Computed values

Calculations on Ga at the In position next to W at the In position in bixbyite indium sesquioxide [Ia-3] (ground-state structure at each charge state q) with HSE (remark: an unsure charge correction; not checked against measurements) yield a defect relaxation volume in charge state +3 at E_F = E_VBM of -7.1 Å^3 and an Ω_rel for q = +3 with E_F at the conduction-band minimum of 10.7 Å^3.
With HSE, we obtain for N at the C position next to a Si monovacancy in 3C-carborundum [F-43m] (ground-state structure at each charge state q) (remark: the spin is unsure; not checked against measurements) a defect relaxation volume in charge state -1 at E_F = E_VBM of -0.2 Å^3, an Ω_rel for q = -1 with E_F at the conduction-band minimum of 0.2 Å^3, a dE_f/dε_∥ ((001) biaxial strain, tension positive, charge state -1, E_F = E_VBM) of 4 meV/%, a dE_f/dε for uniaxial stress ∥ [110] (ε > 0 in tension, q = -1, E_F = E_VBM, min. over orientations) of -32 meV/% and a formation energy change per unit tensile strain under [110] uniaxial stress, highest value over orientations, q = -1, E_F at the valence band maximum of 36 meV/%.
With r²SCAN, we obtain for S at the O position next to an O self-interstitial in baddeleyite-type hafnium dioxide (ground-state structure at each charge state q) (remark: not checked against measurements) a defect relaxation volume in charge state -2 at E_F = E_VBM of 10.3 Å^3, an Ω_rel for q = -2 with E_F at the conduction-band minimum of 8.6 Å^3, a dE_f/dε_∥ ((001) biaxial strain, tension positive, charge state -2, E_F = E_VBM) of -199 meV/% and a strain coefficient of the formation energy for uniaxial stress along [100], tension positive, charge state q = -2, E_F = VBM of -75 meV/%.
Calculations on interstitial Mn in rhombohedral LaAlO3 [R-3c] (in the lowest form on its migration path) with HSE (remark: rough, as the host's stress is far from linear; a rival form or path lies close; not checked against measurements) yield a relaxation volume in charge state 0 of 13.1 Å^3.
With GGA-PBEsol, we obtain for an interstitial B atom in zinc-blende ZnS [F-43m] (at the global minimum of its migration energy profile) (remark: a rival form or path lies close; not checked against measurements) a defect relaxation volume in charge state +3 at E_F = E_VBM of 38.8 Å^3 and an Ω_rel for q = +3 with E_F at the conduction-band minimum of 65.0 Å^3.
Calculations on Nb at the Zr position next to Y at the Zr position in monoclinic zirconium oxide [P2_1/c] (ground-state structure at each charge state q) with r²SCAN (remark: not checked against measurements) yield a relaxation volume in charge state 0 of 2.3 Å^3, a formation energy sensitivity to equibiaxial tensile strain in the (001) plane for the defect with charge 0, ∂E_form/∂ε of -28 meV/% and a strain coefficient of the formation energy for uniaxial stress along [100], tension positive, charge state q = 0 of -10 meV/%.
With r²SCAN, we obtain for Br(i) diffusion in rhodium monosilicide (RhSi) [Pnma] (kick-out ground state Br_Si, highest-energy saddle point along [010], nearest neighbours of Br: 2 Rh, 3 Si, Si host atoms displaced from lattice positions) (remark: rough, from a coarse k-mesh) a relaxation volume of 29.7 Å^3.
With HSE, we obtain for Ga at the Al position next to N at the O position in alpha-aluminium oxide (ground-state structure at each charge state q) (remark: not checked against measurements) a defect relaxation volume in charge state -1 at E_F = E_VBM of 6.1 Å^3, an Ω_rel for q = -1 with E_F at the conduction-band minimum of -2.1 Å^3, a dE_f/dε_∥ ((001) biaxial strain, tension positive, charge state -1, E_F = E_VBM) of -251 meV/%, a dE_f/dε for uniaxial stress ∥ [100] (ε > 0 in tension, q = -1, E_F = E_VBM, min. over orientations) of -96 meV/% and a formation energy change per unit tensile strain under [100] uniaxial stress, highest value over orientations, q = -1, E_F at the valence band maximum of -78 meV/%.
With r²SCAN, we obtain for a S substitutional next to a Sn substitutional in diamond cubic elemental silicon [Fd-3m] (ground-state structure at each charge state q) a defect relaxation volume in charge state +1 at E_F = E_VBM of 11.2 Å^3, an Ω_rel for q = +1 with E_F at the conduction-band minimum of 8.4 Å^3, a dE_f/dε_∥ ((001) biaxial strain, tension positive, charge state +1, E_F = E_VBM) of -86 meV/%, a dE_f/dε for uniaxial stress ∥ [110] (ε > 0 in tension, q = +1, E_F = E_VBM, min. over orientations) of -50 meV/% and a formation energy change per unit tensile strain under [110] uniaxial stress, highest value over orientations, q = +1, E_F at the valence band maximum of -30 meV/%.
Calculations on Si at the Al position next to an As monovacancy in zinc-blende aluminium arsenide [F-43m] (ground-state structure at each charge state q) with HSE (remark: not checked against measurements) yield a relaxation volume in charge state 0 of -24.0 Å^3, a formation energy sensitivity to equibiaxial tensile strain in the (001) plane for the defect with charge 0, ∂E_form/∂ε of 119 meV/%, a dE_f/dε for uniaxial stress ∥ [110] (ε > 0 in tension, q = 0, min. over orientations) of -2 meV/% and a strain derivative of the defect formation energy for uniaxial stress along [110] (tensile strain positive), charge state 0, maximum over defect orientations of 118 meV/%.
With r²SCAN, we obtain for S trapped at a vacancy of Si in Mo3Si [Pm-3n] (S next to 12 Mo) (remark: rough, from a coarse k-mesh) a relaxation volume of -0.8 Å^3.
Calculations on a Ga-on-As antisite defect next to an As monovacancy in zinc-blende gallium(III) arsenide [F-43m] (ground-state structure at each charge state q) with HSE yield a relaxation volume in charge state 0 of -6.3 Å^3, a minimum dE_f/dε over defect orientations for biaxial tensile strain in the (001) plane, charge state 0 of 23 meV/%, a max. slope of formation energy vs. (001) biaxial tensile strain across orientational variants of the defect, charge 0 of 53 meV/%, a dE_f/dε for uniaxial stress ∥ [110] (ε > 0 in tension, q = 0, min. over orientations) of -49 meV/% and a strain derivative of the defect formation energy for uniaxial stress along [110] (tensile strain positive), charge state 0, maximum over defect orientations of 101 meV/%.
With HSE, we obtain for N on O's site next to Zr on Sc's site in cubic Sc2O3 [Ia-3] (in its lowest form at each charge) (remark: not checked against measurements) a relaxation volume in charge state 0 of 3.5 Å^3, a minimum dE_f/dε over defect orientations for biaxial tensile strain in the (001) plane, charge state 0 of -49 meV/%, a max. slope of formation energy vs. (001) biaxial tensile strain across orientational variants of the defect, charge 0 of -40 meV/%, a dE_f/dε for uniaxial stress ∥ [110] (ε > 0 in tension, q = 0, min. over orientations) of -29 meV/% and a strain derivative of the defect formation energy for uniaxial stress along [110] (tensile strain positive), charge state 0, maximum over defect orientations of -7 meV/%.
Calculations on a Te monovacancy in zinc-blende cadmium(II) telluride [F-43m] (ground-state structure at each charge state q) with r²SCAN (remark: not checked against measurements) yield a relaxation volume in charge state 0 of -24.7 Å^3, a minimum dE_f/dε over defect orientations for biaxial tensile strain in the (001) plane, charge state 0 of 26 meV/%, a max. slope of formation energy vs. (001) biaxial tensile strain across orientational variants of the defect, charge 0 of 71 meV/%, a dE_f/dε for uniaxial stress ∥ [110] (ε > 0 in tension, q = 0, min. over orientations) of 7 meV/% and a strain derivative of the defect formation energy for uniaxial stress along [110] (tensile strain positive), charge state 0, maximum over defect orientations of 65 meV/%.
Calculations on a Zn monovacancy in zinc-blende ZnSe (ground-state structure at each charge state q) with HSE (remark: not checked against measurements) yield a defect relaxation volume in charge state -2 at E_F = E_VBM of -11.4 Å^3, an Ω_rel for q = -2 with E_F at the conduction-band minimum of -34.5 Å^3, a dE_f/dε_∥ ((001) biaxial strain, tension positive, charge state -2, E_F = E_VBM) of 38 meV/% and a strain coefficient of the formation energy for uniaxial stress along [110], tension positive, charge state q = -2, E_F = VBM of 19 meV/%.
With DD-r²SCAN, we obtain for F at the O position next to P at the Si position in zircon (ZrSiO4) (ground-state structure at each charge state q) (remark: not checked against measurements) a relaxation volume in charge state 0 of 2.1 Å^3, a formation energy sensitivity to equibiaxial tensile strain in the (001) plane for the defect with charge 0, ∂E_form/∂ε of 11 meV/%, a dE_f/dε for uniaxial stress ∥ [100] (ε > 0 in tension, q = 0, min. over orientations) of -9 meV/% and a strain derivative of the defect formation energy for uniaxial stress along [100] (tensile strain positive), charge state 0, maximum over defect orientations of 20 meV/%.
Calculations on Al on Si's site next to O on N's site in Si2N2O [Cmc21] (in its lowest form at each charge) with HSE (remark: not checked against measurements) yield a relaxation volume in charge state 0 of 3.1 Å^3, a formation energy sensitivity to equibiaxial tensile strain in the (001) plane for the defect with charge 0, ∂E_form/∂ε of -56 meV/% and a strain coefficient of the formation energy for uniaxial stress along [100], tension positive, charge state q = 0 of -40 meV/%.
With DD-r²SCAN, we obtain for Te on O's site in wurtzite ZnO [P63mc] (in its lowest form at each charge) (remark: not checked against measurements) a defect relaxation volume in charge state +1 at E_F = E_VBM of 22.0 Å^3, an Ω_rel for q = +1 with E_F at the conduction-band minimum of 24.5 Å^3, a dE_f/dε_∥ ((001) biaxial strain, tension positive, charge state +1, E_F = E_VBM) of -295 meV/% and a strain coefficient of the formation energy for uniaxial stress along [100], tension positive, charge state q = +1, E_F = VBM of -81 meV/%.
With RPBE, we obtain for an interstitial He atom in theta-tantalum mononitride (at the global minimum of its migration energy profile) (remark: not checked against measurements) a relaxation volume of 5.0 Å^3.
Calculations on Sc at the La position next to a La monovacancy in hexagonal lanthanum(III) oxide (at the global minimum of its migration energy profile) with HSE (remark: a rival form or path lies close; not checked against measurements) yield a defect relaxation volume in charge state -3 at E_F = E_VBM of 3.5 Å^3 and an Ω_rel for q = -3 with E_F at the conduction-band minimum of 1.0 Å^3.
With HSE, we obtain for Mn on Ga's site next to interstitial Be in wurtzite GaN [P63mc] (in its lowest form at each charge) (remark: the pair may not be bound; not checked against measurements) a defect relaxation volume in charge state +3 at E_F = E_VBM of 8.4 Å^3, an Ω_rel for q = +3 with E_F at the conduction-band minimum of 26.7 Å^3, a dE_f/dε_∥ ((001) biaxial strain, tension positive, charge state +3, E_F = E_VBM) of -208 meV/%, a dE_f/dε for uniaxial stress ∥ [100] (ε > 0 in tension, q = +3, E_F = E_VBM, min. over orientations) of -90 meV/% and a formation energy change per unit tensile strain under [100] uniaxial stress, highest value over orientations, q = +3, E_F at the valence band maximum of -32 meV/%.
Calculations on B at the Si position next to Hf at the Si position in β-trisilicon tetranitride [P6_3/m] (ground-state structure at each charge state q) with HSE (remark: not checked against measurements) yield a defect relaxation volume in charge state -1 at E_F = E_VBM of 4.8 Å^3, an Ω_rel for q = -1 with E_F at the conduction-band minimum of 2.5 Å^3, a dE_f/dε_∥ ((001) biaxial strain, tension positive, charge state -1, E_F = E_VBM) of -75 meV/%, a dE_f/dε for uniaxial stress ∥ [100] (ε > 0 in tension, q = -1, E_F = E_VBM, min. over orientations) of -105 meV/% and a formation energy change per unit tensile strain under [100] uniaxial stress, highest value over orientations, q = -1, E_F at the valence band maximum of 27 meV/%.
Calculations on Sc at the Hf position next to Y at the Zr position in ordered Hf0.5Zr0.5O2 [Pc] (alloy with ordered site occupancies, energetically preferred defect structure taken separately for each charge) with r²SCAN (remark: the pair may not be bound; not checked against measurements) yield a defect relaxation volume in charge state -2 at E_F = E_VBM of 7.9 Å^3, an Ω_rel for q = -2 with E_F at the conduction-band minimum of 3.8 Å^3, a dE_f/dε_∥ ((001) biaxial strain, tension positive, charge state -2, E_F = E_VBM) of -119 meV/% and a strain coefficient of the formation energy for uniaxial stress along [100], tension positive, charge state q = -2, E_F = VBM of 15 meV/%.
With r²SCAN, we obtain for Be at the In position next to N at the P position in zinc-blende indium(III) phosphide (ground-state structure at each charge state q) a defect relaxation volume in charge state +2 at E_F = E_VBM of 15.3 Å^3, an Ω_rel for q = +2 with E_F at the conduction-band minimum of 42.7 Å^3, a minimum dE_f/dε over defect orientations for biaxial tensile strain in the (001) plane, q = +2, E_F at the VBM of -91 meV/%, a maximum dE_f/dε over defect orientations for biaxial tensile strain in the (001) plane, q = +2, E_F at the VBM of 4 meV/%, a dE_f/dε for uniaxial stress ∥ [110] (ε > 0 in tension, q = +2, E_F = E_VBM, min. over orientations) of -59 meV/% and a formation energy change per unit tensile strain under [110] uniaxial stress, highest value over orientations, q = +2, E_F at the valence band maximum of 24 meV/%.